First-principles data

DFT (PBEsol) gives WMoGe2Si2 [P4/mmm] an average DOS within approximately ±0.4 eV of the Fermi level of 0.193 states/eV per atom.

DFT (PBEsol) gives Co2Pt3 [I4/mmm] a lowest Γ-point phonon frequency excluding acoustic modes (imaginary reported as negative) of 80.35 cm-1.

MACE-MPA-0 (machine-learned potential) predicts that Sn3GeC4 [P-43m] has an average volume per atom of 15 Å3/atom.

DFT (r2SCAN) predicts that a HgP2(100) slab [P43212] (7.9 Å thick film) has an ionization energy of 4.8 eV.

r²SCAN+rVV10 predicts that the (100) surface of Rh4Ni [I4/m] (8.8 Å film) has a work function Φ of 4.8 eV.

PET-OMat-S (machine-learned potential) gives a neutral missing Pt atom (v_Pt) (7-fold site) in Cu2Pt7Ba3 [R-3m] (36-atom cell, μi = μi(pure element)) a ΔEf of 1.5 eV.

hybrid DFT (HSE06) gives VTi2Zr2N5 [I4mm] a calculated electronic band gap of 0.0 eV.

OFR2 gives Au10ZnAgSb2 [I4/mmm] (remark: doubtful: it includes the strain energy of another functional's geometry) a mixing enthalpy with respect to P4/mmm Au5AgSb and P4/mmm Au5ZnSb of 1.841 meV/atom.

vdW-DF-cx gives Lu replacing Zr (Lu_Zr) (site 1 of 4) in Zr5Te6 [P-3m1] (on 1 of 15 sublattice sites) an average DOS within approximately ±0.4 eV of the Fermi level of 0.645 states/eV per atom.

DFT (r2SCAN) gives TaIrRh [P63/mmc] an E_form of -0.6 eV per atom.

TM predicts that a neutral Al-on-Rh antisite (Al_Rh) (site 1 of 2) in Al16Rh7Ti6 [Fm-3m] (29-atom supercell) has an average DOS within approximately ±0.4 eV of the Fermi level of 0.419 states/eV per atom.

hybrid DFT (HSE06) predicts that a GaNa3I4(100) slab [I4/mmm] (9.6 Å thick film) has a mean nearest-neighbour (NN) spacing of 3.192 Å, a vertical distance between the film's topmost and bottommost nuclei of 6.761 Å and a minimum nearest-neighbour distance of 3.135 Å.

hybrid DFT (HSE06) gives Au replacing Ta (Au_Ta) (site 1 of 2) in Ta4SrO11 [P6322] (on 1 of 8 sublattice sites) (remark: doubtful: it includes the strain energy of another functional's geometry) a substitutional energy of 13.0 eV.

DFT (r2SCAN) gives Ti replacing Y (Ti_Y) (next to 12 Si) in PtY2Si3 [P6/mmm] (on 1 of 8 sublattice sites) an a of 8.069 Å, a c-axis length of 4.051 Å, a mean distance between the dopant and its 12 nearest neighbours of 3.039 Å and a change in average atomic volume of -2.321 %.

DFT (PBEsol) gives Cl replacing Te (Cl_Te) in Ag2Te2Se [P-1] (on 1 of 14 sublattice sites) an a of 3.977 Å, a unit-cell edge length b of 4.271 Å, a c-axis length of 8.815 Å, a mean distance between the dopant and its 4 nearest neighbours of 2.791 Å and a change in average atomic volume of -0.628 %.

DFT (r2SCAN) gives a (110) film of Zr3Ti2Zn (about 9 Å thick) a work function Φ of 4.0 eV.